Computed values

r2SCAN meta-GGA predicts that monoclinic In5GaAs2Sb4 (C2) has a separation of the closest pair of atoms of 2.533 angstrom.

r2SCAN meta-GGA gives monoclinic Cs2SiH2F4 (C2/m) a separation of the closest pair of atoms of 1.520 angstrom.

HSE06 hybrid DFT gives LiPoO2Br (P21/m) a separation of the closest pair of atoms of 1.915 angstrom.

r2SCAN meta-GGA gives monoclinic ordered AlP0.6As0.4 (C2) a separation of the closest pair of atoms of 2.375 angstrom.

r2SCAN meta-GGA gives monoclinic Rb2BaSn2Se4 (C2/m) a separation of the closest pair of atoms of 2.638 angstrom.

GGA-PBEsol gives SnAsTe3 (P21/m) a separation of the closest pair of atoms of 2.707 angstrom.

r2SCAN meta-GGA gives a (100) slab of monoclinic TaMo10 (C2/m) (t_film = 16.8 Å) (remark: doubtful: the cell may not be fully relaxed) a separation of the closest pair of atoms of 2.486 angstrom.

r2SCAN meta-GGA predicts that monoclinic Nb2W8Mo (C2/m) has a separation of the closest pair of atoms of 2.723 angstrom.